Calculated properties

the gas-phase dissociation SiEt(NMe2)3 → Si(NMe2)3 + C2H5 was studied in B2GP-PLYP-D3(BJ)//ωB97X-D3(BJ) (remark: not checked against measurements), where its D_0 equals 3.67 eV.
the bond-breaking step that turns adsorbed AlClI3 into adsorbed AlClI2 plus iodine adatom on Al/Ir-terminated IrAl(110) was studied in optB88-vdW//rev-vdW-DF2 (remark: this method puts whole depositions too far uphill; a bond is so stretched that an adsorbate may be little more than its pieces), where its reaction energy E_rxn, non-interacting separate adsorbates equals -0.56 eV.
Within rev-vdW-DF2, SiH2Cl2 adsorbate on the unpassivated Ta-terminated θ-TaN(0001) surface (molecular adsorption, coverage 1.12 nm⁻²) (remark: the same calculation in r2SCAN+rVV10 missed its lab check; the surface is metastable, as it has a lower form; at best metastable, as a reacted form is lower in r2SCAN+rVV10) is found to have a binding energy to the surface (negative if bound) of -3.04 eV.
A C atom (in C10H18HfNO; bonded to 3 H and N; one of 2 alike) of the adsorbed product of the step O-Hf(C5H5)(NMe2)2* + iPrOH → O-Hf(C5H5)(NMe2)(OiPr)* + HNMe2 (earlier: HfCp(NMe2)3 binds at O-H and loses NMe2 as HNMe2) on OH-terminated α-cristobalite SiO2(101) bearing 4.9 single Si–OH groups per square nanometer (adsorbate coverage of 0.61 per nm²) was studied in r2SCAN ΔSCF on r2SCAN+rVV10 geometries (remark: not checked against measurements; the product may have lower forms), where its C 1s core-level shift (CLS) from the C site with 3 H and one N as bonded neighbors in gas-phase Hf(C5H5)(NMe2)3 equals 0.11 eV, its initial-state component of the C 1s chemical shift with respect to C with one N and 3 H neighbours in cyclopentadienyl tris(dimethylamino)hafnium vapour equals 0.67 eV and its C 1s final-state shift with respect to C bonded to 3 H and N in the free HfCp(NMe2)3 molecule equals -0.56 eV.
Gallium substituting for scandium in ordered Sc0.125Al0.875N in Cm (ordered compound, μ_i set to the pure elements) was studied in HSE06 hybrid DFT (remark: a hybrid suits this metal reservoir poorly; not checked against measurements), where its defect formation enthalpy with the Fermi energy at midgap equals 1.75 eV, its ground-state defect charge for E_F − E_V = E_g/2 equals 0.00 e and its formation energy at the VBM for charge state 0 equals 1.75 eV.
Sb on P's site in zinc-blende GaP in F-43m (neutral) was studied in HSE06 (partly with r2SCAN force constants) + T-matrix (remark: not checked against measurements), where its frequency of resonant phonon scattering equals 2.2 THz.
Within r2SCAN+rVV10, a free-standing (010) film of 6 cation layers cut from monoclinic (P21/c) ZrO2 (1×2 cell, bare) (remark: the same calculation in HSE06 missed its lab check; the k-mesh can miss a band edge) is found to have an ionisation energy from the bulk band edge (mean of both faces) of 8.09 eV.
H2 adsorbed on Cu2O(100) with 5.6 bridging OH per nm² (a model of copper's native oxide), carrying the product of RuCp2 → C10H9Ru* + H* (by C-H scission, and then H2O leaves to the gas, taking the surface's OH with it) (1.43 nm² cell) was studied in transition-state theory on rev-vdW-DF2//r2SCAN+rVV10 (remark: not checked against measurements; the precursor's own reaction is doubtful), where its 150 °C rate constant for desorption as the intact molecule, as log10(k/s⁻¹) equals 12.7, its 250 °C rate constant for desorption as the intact molecule, as log10(k/s⁻¹) equals 12.7, its 350 °C rate constant for desorption as the intact molecule, as log10(k/s⁻¹) equals 12.6 and its 450 °C rate constant for desorption as the intact molecule, as log10(k/s⁻¹) equals 12.6.
Within rev-vdW-DF2 with HSE06 band edges, tin substituting for tellurium in zinc telluride (ZnTe) (μ_i = μ_i(pure element) for every species) (remark: not checked against measurements) is found to have a defect formation enthalpy with the Fermi energy at midgap of 2.44 eV and a ground-state defect charge for E_F − E_V = E_g/2 of -1 e.
the aqueous conversion of [Ni(C4H4O4)(H2O)5] (octahedral, triplet, ligand bound by 1 carboxyl O) to [Ni(C4H4O4)(H2O)4] (octahedral, triplet, ligand bound by 2 carboxyl O) (balanced by liquid water; ligand, in any protonation state: succinate) was studied in ωB97M-V/SMD//B3LYP-D4 with no outer waters (remark: not checked against measurements), where its ΔG° at 25 °C equals 7.4 kJ mol⁻¹.
Within transition-state theory on r2SCAN+rVV10, the reaction MoCl5 → MoCl4* + Cl* at a full inhibitor layer of pivalic acid (bound by tBuCOOH + OH* → C5H9O2* + H2O; 3.6 per nm²) on a-Al2O3 with an OH site density of 7.2 sites/nm² (1.11 nm² slab cell, gas phase at 10 Pa) (remark: not checked against measurements; from a constrained structure, not a true saddle; one patch of a glass that a learned potential made; the final products' energy is unknown; the slab has a lower form; with estimated vibrations) is found to have a log10 of the site-normalised net rate (s⁻¹) at 250 °C, parallel reactions not considered of -33.2, a log10 of the site-normalised net rate (s⁻¹) at 400 °C, parallel reactions not considered of -26.3 and a log10 of the site-normalised net rate (s⁻¹) at 550 °C, parallel reactions not considered of -21.9.
Within vdW-DF2, N2 on the bare tungsten (110) surface (molecular adsorption, coverage 0.88 nm⁻²) (remark: the same calculation in r2SCAN+rVV10 missed its lab check) is found to have a binding energy to the surface (negative if bound) of -0.69 eV.
Within a mean-field microkinetic model on optB88-vdW//rev-vdW-DF2 (worse than guessing on published processes), Mo thermal ALD on Mo(110) with MoBr4 as the precursor and NH3 as the co-reactant (doses: 10 Pa for 2 s then 100 Pa for 10 s, with 5 s purges) (remark: this model missed its lab check; no growth of Mo, with solid MoN favoured; that may be false, as this functional puts deposition too far uphill) is found to have a net GPC (Mo, 200 °C) of 0.00 atoms/nm², a net GPC (Mo, 300 °C) of 0.00 atoms/nm² and a net GPC (Mo, 400 °C) of 0.022 atoms/nm².
Within HSE06 on r2SCAN geometries, a Zn atom (bonded to 4 O; 3.83 Å from the defect) at interstitial H (charge -1; as H on metal; nearest metals Ga at 1.6 Å, Ga at 2.4 Å, In at 2.4 Å, Zn at 2.5 Å and Zn at 3.2 Å) in amorphous In-Ga-Zn oxide (In:Ga:Zn = 1:1:2) (remark: such values missed their lab check; a learned potential made the glass; usually not the lowest form at this charge) is found to have a nuclear quadrupole coupling constant C_Q of ⁶⁷Zn of 28.4 MHz.
Within r2SCAN meta-GGA, an In atom (with a share of the trapped electrons; neighbours O at 2.08, 2.13, 2.21 and 2.30 Å; nearest metal Zn at 2.96 Å; 1.92 Å from the defect) at an O vacancy (charge 0; the missing O was bonded to 2 In and 2 Zn; nearest metals Zn at 1.7 Å, In at 1.9 Å, In at 2.1 Å, Zn at 2.6 Å and Zn at 3.2 Å) in amorphous InGaZnO4 generated with a cooling rate of 270 K/ps (remark: a learned potential made the glass) is found to have a number of s electrons gained within the atom's sphere on introducing the defect of 0.08.
Al(CH3)3 adsorbed on the Al-terminated RuAl(100) surface precovered with 14.9 Al atoms/nm² (slab area 1.07 × 10⁻¹⁴ cm² per cell) was studied in rev-vdW-DF2 (remark: this method missed its lab check on clean surfaces; an adsorbed state may be short-lived; the layer is metastable), where its ΔE_ads (negative for stable adsorption) equals -0.59 eV.